r²SCAN on r²SCAN+rVV10 geometries gives a freestanding (111)-oriented Hf0.5Zr0.5O2 thin film 6 cation layers thick, cut from the ferroelectric orthorhombic Pca2_1 phase (polar axis c, Hf and Zr in alternate planes, with 1 × (OH⁻ added on the positive face and H⁺ added on the negative face), doped with 1 La for Hf and 1 interstitial H per 45 Å² cell, dopants in the outermost cation layer at the polarization's positive face) (remark: not checked against measurements; sensitive to the arrangement of H) a change on doping in the vacuum-level step (polarization's positive face minus polarization's negative face) of -0.71 eV.
r²SCAN on r²SCAN+rVV10 geometries predicts that a freestanding (001)-oriented Hf0.5Zr0.5O2 thin film 6 cation layers thick, cut from the ferroelectric orthorhombic Pca2_1 phase (P ∥ c, Hf/Zr layer-ordered, 1×2 supercell, passivated by 2 OH⁻ on the +P face and 2 H⁺ on the −P face, 2 Dy_Hf + 1 V_O per 53 Å², dopants in the top cation layer of the −P face) (remark: not checked against measurements; includes a lasting rearrangement of the host; sensitive to the arrangement of H) has a change on doping in the vacuum-level step (polarization's positive face minus polarization's negative face) of -0.77 eV.
r²SCAN+rVV10 predicts that a freestanding (100)-oriented Hf0.5Zr0.5O2 thin film 6 cation layers thick, cut from the ferroelectric orthorhombic Pca2_1 phase (c-axis polar, Hf and Zr planes alternating, 1×2 supercell, no adsorbates, 1 Ba replacing Hf plus 1 O vacancy per 51 Å² cell, dopants in the mid-film layers) (remark: not checked against measurements; its sign can depend on which middle layer the dopants took) has a change on doping in the vacuum-level step (face with the higher vacuum level before doping minus face with the lower vacuum level before doping) of -0.86 eV.
r²SCAN on r²SCAN+rVV10 geometries predicts that an unsupported (0001) nanosheet of 7 cation layers taken from the wurtzite polymorph of ZnO (P6_3mc) (2×2 cell of 36 Å², terminated by 2 OH⁻ (positive face) and 2 H⁺ (negative face), with 1 Zn replaced by Be in the middle layers) (remark: not checked against measurements; sensitive to the arrangement of H; its sign can depend on which middle layer the dopants took) has a change on doping in the vacuum-level step (polarization's positive face minus polarization's negative face) of 0.20 eV.
LDA on r²SCAN+rVV10 geometries predicts that a freestanding (111)-oriented ZrO2 thin film 6 cation layers thick, cut from the ferroelectric orthorhombic Pca2_1 phase (P along c, 1 × (+OH⁻ positive face, +H⁺ negative face), 2 La-for-Zr substitution and 1 V_O per 46 Å² surface cell, dopants in the inner middle layers) (remark: not checked against measurements; the doped film is only metastable; sensitive to the arrangement of H; its sign can depend on which middle layer the dopants took) has a change on doping in the vacuum-level step (polarization's positive face minus polarization's negative face) of 0.29 eV.
r²SCAN on r²SCAN+rVV10 geometries predicts that a free-standing (101) slab of tetragonal (P42/nmc) Hf0.5Zr0.5O2 with 6 cation layers (indexed on a 3.6 × 3.6 × 5.2 Å cell, Hf and Zr in alternate planes, with 2 H2O taken up on each face, doped with 2 N for O and 1 O vacancy per 45 Å² cell, dopants in the middle layers) (remark: not checked against measurements; sensitive to the arrangement of H; its sign can depend on which middle layer the dopants took) has a change on doping in the vacuum-level step (face with the higher vacuum level before doping minus face with the lower vacuum level before doping) of -0.62 eV.